Simulation summary

Compound	Space group	System	Method	Remark	Result
tungstia (WO3)	P-42_1m	Au_W center, 25% Au substitution	LDA	doubtful: the moment doesn't fit the electron count, so bands are partly filled on this k-mesh	net spin moment of the cell 0.617 μB; largest spin moment on one atom 0.141 μB
Mg3Pd (11-20)	P6_3/mmc	6.9 Å thick film	EAM (force field)	-	surface energy 0.48 J/m²
MgHg6Te7	Cm	Se_Te center (site 7 of 7), 1 out of 21	vdW-DF-cx	doubtful: it includes the strain energy of another functional's geometry	substitution energy -0.08 eV
delafossite silver aluminium oxide	R-3m	Ru_Ag center, 1 out of 7	r2SCAN+rVV10	-	net spin moment of the cell 3 μB
CaCuSn	P4/nmm	Co_Cu center, 1 out of 8	r2SCAN	-	lattice constant a 4.487 Å; lattice constant c 6.912 Å; mean distance from the doped site to its 4 nearest neighbours 2.644 Å; change in volume per atom -0.083 %
CoTeBr	Pmmn	2D form, 1-layer	r2SCAN	-	density of states within about 0.2 eV of the Fermi level 0.285 states/eV per atom; spin polarisation near the Fermi level 15.84 %; largest spin moment on one atom 0.335 μB
BaSrCaLaTe4	P2/m	-	HSE06	-	bulk modulus 40 GPa
Ta3MnRu2	P4/mmm	-	MACE-MPA-0 (machine-learned potential)	without LO-TO splitting	highest zone-center phonon 198 cm⁻¹